DFT results

At the r²SCAN with half a core hole level, an O atom (neighbours Ga at 1.88 Å (which has 4 O), Ga at 1.91 Å (4 O), Zn at 2.00 Å (5 O), In at 2.30 Å (5 O)) in amorphous In-Ga-Zn oxide (In:Ga:Zn = 1:3:2) (defect-free, quenched sample 3, 1 eV broadening, energy scale calibrated to ZnO's measured peak) (remark: not checked against measurements; a learned potential made the glass) shows a maximum cross-section σ_max of the 1st of 2 O K-edge absorption peaks of 0.86 Mb and a peak absorption cross section at the oxygen K edge (2nd peak out of 2) of 1.48 Mb.
According to r²SCAN with half a core hole, an O atom (neighbours Ga at 1.84 Å (which has 4 O), Ga at 1.85 Å (4 O), In at 2.12 Å (6 O)) in amorphous InGaO_x (In/Ga = 1/1) (non-defective cell, melt-quench realization 1, spectrum broadened by 1 eV, photon energies calibrated using the experimental ZnO peak) (remark: not checked against measurements; a learned potential made the glass) has a maximum cross-section σ_max of the 1st of 2 O K-edge absorption peaks of 0.97 Mb and a peak absorption cross section at the oxygen K edge (2nd peak out of 2) of 1.04 Mb.
At the LAK with a full core hole on r²SCAN geometries level, an O atom (neighbours Zn at 1.97 Å (which has 5 O), In at 2.04 Å (6 O), In at 2.15 Å (5 O), Zn at 2.41 Å (5 O)) in amorphous phase of In-Ga-Zn-O with 5:1:6 cation stoichiometry (non-defective cell, melt-quench realization 4, spectrum broadened by 1 eV, photon energies calibrated using the experimental ZnO peak) (remark: not checked against measurements; a learned potential made the glass) shows a maximum cross-section σ_max of the 1st of 4 O K-edge absorption peaks of 0.81 Mb, a peak absorption cross section at the oxygen K edge (2nd peak out of 4) of 0.74 Mb, an O K-edge absorption cross section at the 3rd of 4 peaks of 0.67 Mb and an O K-edge absorption cross section at the 4th of 4 peaks of 0.41 Mb.
At the LAK with a full core hole on r²SCAN geometries level, an O atom (neighbours Zn at 1.90 Å (which has 4 O), Zn at 2.04 Å (4 O), In at 2.14 Å (5 O), In at 2.19 Å (6 O)) in amorphous InZnO_x (In/Zn = 1/3) (non-defective cell, melt-quench realization 2, spectrum broadened by 1 eV, photon energies calibrated using the experimental ZnO peak) (remark: not checked against measurements; a learned potential made the glass) shows a maximum cross-section σ_max of the 1st of 4 O K-edge absorption peaks of 0.81 Mb, a peak absorption cross section at the oxygen K edge (2nd peak out of 4) of 0.96 Mb, an O K-edge absorption cross section at the 3rd of 4 peaks of 0.33 Mb and an O K-edge absorption cross section at the 4th of 4 peaks of 0.38 Mb.
At the r²SCAN with a full core hole level, an O atom (neighbours In at 2.07 Å (which has 6 O), In at 2.09 Å (6 O), In at 2.11 Å (6 O)) in amorphous phase of In-Ga-Zn-O with 2:1:1 cation stoichiometry (non-defective cell, melt-quench realization 3, spectrum broadened by 1 eV, photon energies calibrated using the experimental ZnO peak) (remark: not checked against measurements; a learned potential made the glass) shows a maximum cross-section σ_max of the 1st of 3 O K-edge absorption peaks of 0.95 Mb, a peak absorption cross section at the oxygen K edge (2nd peak out of 3) of 0.81 Mb and an O K-edge absorption cross section at the 3rd of 3 peaks of 0.77 Mb.
According to LAK with a full core hole on r²SCAN geometries, an O atom (of a hydroxyl; neighbours Zn at 2.04 Å (which has 5 O), Ga at 2.17 Å (6 O), In at 2.32 Å (6 O); H at 0.986 Å; 0.99 Å from the defect) at interstitial H (charge +1; as a hydroxyl; nearest metals Zn at 2.2 Å, In at 2.6 Å, Ga at 2.7 Å, In at 2.8 Å and Ga at 2.9 Å) in glassy InGaZnO₄ (broadening of 1 eV, energy axis shifted so the ZnO peak matches experiment) (remark: not checked against measurements; a learned potential made the glass) has a maximum cross-section σ_max of the 1st of 2 O K-edge absorption peaks of 1.41 Mb and a peak absorption cross section at the oxygen K edge (2nd peak out of 2) of 1.14 Mb.
At the r²SCAN with a full core hole level, an O atom (of a hydroxyl; neighbours Ga at 1.92 Å (which has 4 O), Ga at 1.99 Å (5 O); H at 0.981 Å; 0.98 Å from the defect) at interstitial H (charge +1; as a hydroxyl; nearest metals Ga at 2.4 Å, Ga at 2.4 Å, Ga at 2.7 Å, Ga at 2.8 Å and Ga at 3.2 Å) in amorphous In-Ga-Zn oxide (In:Ga:Zn = 1:2:1) (1 eV broadening, energy scale calibrated to ZnO's measured peak) (remark: not checked against measurements; a learned potential made the glass; includes a lasting rearrangement of the glass) shows a maximum cross-section σ_max of the 1st of 2 O K-edge absorption peaks of 1.41 Mb and a peak absorption cross section at the oxygen K edge (2nd peak out of 2) of 1.08 Mb.
According to r²SCAN with half a core hole, an O atom (neighbours Ga at 1.87 Å (which has 4 O), Zn at 2.04 Å (4 O), In at 2.18 Å (5 O), Zn at 2.23 Å (5 O)) in amorphous In-Ga-Zn oxide (In:Ga:Zn = 1:1:4) (defect-free, quenched sample 3, 1 eV broadening, energy scale calibrated to ZnO's measured peak) (remark: not checked against measurements; a learned potential made the glass) has a maximum cross-section σ_max of the 1st of 4 O K-edge absorption peaks of 0.89 Mb, a peak absorption cross section at the oxygen K edge (2nd peak out of 4) of 1.23 Mb, an O K-edge absorption cross section at the 3rd of 4 peaks of 1.28 Mb and an O K-edge absorption cross section at the 4th of 4 peaks of 0.56 Mb.
According to LAK with a full core hole on r²SCAN geometries, an O atom (neighbours In at 2.04 Å (which has 6 O), In at 2.06 Å (5 O), In at 2.07 Å (3 O); 3.63 Å from the defect) at an O vacancy (charge 0; the missing O was bonded to 4 In; nearest metals In at 1.8 Å, In at 2.2 Å, In at 2.3 Å, In at 2.4 Å and Ga at 3.6 Å) in amorphous InGaO_x (In/Ga = 3/1) (broadening of 1 eV, energy axis shifted so the ZnO peak matches experiment) (remark: not checked against measurements; a learned potential made the glass) has a maximum cross-section σ_max of the 1st of 4 O K-edge absorption peaks of 0.81 Mb, a peak absorption cross section at the oxygen K edge (2nd peak out of 4) of 0.82 Mb, an O K-edge absorption cross section at the 3rd of 4 peaks of 0.60 Mb and an O K-edge absorption cross section at the 4th of 4 peaks of 0.42 Mb.
According to LAK with a full core hole on r²SCAN geometries, an O atom (neighbours Ga at 1.90 Å (which has 4 O), Zn at 1.92 Å (4 O), Zn at 2.03 Å (4 O), Zn at 2.09 Å (5 O)) in amorphous In-Ga-Zn oxide (In:Ga:Zn = 1:3:6) (defect-free, quenched sample 3, 1 eV broadening, energy scale calibrated to ZnO's measured peak) (remark: not checked against measurements; a learned potential made the glass) has a maximum cross-section σ_max of the 1st of 3 O K-edge absorption peaks of 1.00 Mb, a peak absorption cross section at the oxygen K edge (2nd peak out of 3) of 0.82 Mb and an O K-edge absorption cross section at the 3rd of 3 peaks of 0.74 Mb.
According to r²SCAN with half a core hole, an O atom (neighbours Zn at 1.96 Å (which has 5 O), Zn at 1.97 Å (4 O), Zn at 2.04 Å (4 O), In at 2.17 Å (6 O)) in amorphous InZnO_x (In/Zn = 1/1) (non-defective cell, melt-quench realization 2, spectrum broadened by 1 eV, photon energies calibrated using the experimental ZnO peak) (remark: not checked against measurements; a learned potential made the glass) has a maximum cross-section σ_max of the 1st of 3 O K-edge absorption peaks of 1.17 Mb, a peak absorption cross section at the oxygen K edge (2nd peak out of 3) of 0.96 Mb and an O K-edge absorption cross section at the 3rd of 3 peaks of 0.49 Mb.
At the r²SCAN with a full core hole level, an O atom (neighbours Ga at 1.92 Å (which has 4 O), Zn at 1.99 Å (4 O), In at 2.15 Å (5 O), In at 2.48 Å (6 O); 2.55 Å from the defect) at an O vacancy (charge 0; the missing O was bonded to 2 In, 1 Ga and 1 Zn; nearest metals In at 1.4 Å, Ga at 1.7 Å, Zn at 2.5 Å, In at 2.5 Å and In at 3.7 Å) in amorphous phase of In-Ga-Zn-O with 3:1:1 cation stoichiometry (broadening of 1 eV, energy axis shifted so the ZnO peak matches experiment) (remark: not checked against measurements; a learned potential made the glass) shows a maximum cross-section σ_max of the 1st of 3 O K-edge absorption peaks of 1.19 Mb, a peak absorption cross section at the oxygen K edge (2nd peak out of 3) of 0.80 Mb and an O K-edge absorption cross section at the 3rd of 3 peaks of 0.45 Mb.